First-principles data

Within DFT-PBEsol, thenardite (Na2SO4) [Fddd] (+1.5% biaxial strain in the (001) plane) (remark: doubtful) is found to have a reciprocal of the direction-averaged inverse hole effective mass of 5.868 m_e.
Within Stillinger-Weber (force field), rhombohedral ordered Cd0.75Zn0.25S0.5Se0.5 [R3m] ((11-20) biaxial strain, ε∥ = +3%, ε⊥ = 0) is found to have a strain energy of 20.11 meV/atom and a ⟨σ∥⟩ (tension positive) of 4.024 GPa.
hexagonal ZnPtLa2Ge2 [P-6m2] (constrained to the La2PtCdGe2 lattice) was studied in DFT-PBEsol, where its DOS within ~0.2 eV of EF equals 0.532 states/eV per atom.
Within PBE+U, tetragonal Au4Gd4Tb5Mg5 [P4/mmm] is found to have a lattice parameter a of 11.14 Å and a c of 3.863 Å.
Within DFT-r2SCAN, orthorhombic ordered W0.5Mo0.5N [Pmma] (remark: doubtful: the cells may differ in a second way, such as a distortion that only some of them made, so their differences needn't come from the stated change) is found to have a DOS within ~0.4 eV of EF of 0.435 states/eV per atom and an E − E(Cm ordering) of 23.55 meV/atom.
zinc-blende gallium bismuthide ((110)-plane biaxial strain: -1%) was studied in DFT-PBE (remark: without LO-TO splitting), where its highest phonon wavenumber at q = 0 (without LO–TO splitting) equals 174 1/cm.
Within DFT-PBEsol, a sheet of SnBrI (remark: doubtful) is found to have a valence band maximum below the vacuum level of 6.24 eV.
A two-dimensional structure of ordered HfTe1.5S1.5 was studied in DFT (LDA) (remark: doubtful), where its WF equals 4.85 eV.